(334)[1-10] Σ17 STGB in CsCl-structured NiAl / GGA-PBEsol (remark: not checked against measurements; the cut leaves faces that lie above the crystal's plain ones) / work of separation: 3.71 J/m²